DFT results

molybdenum phosphide (10-10)/sodium oxide (111) stack by r²SCAN+rVV10 (remark: this method failed a lab check: work of separation) => work of separation 0.575 J/m²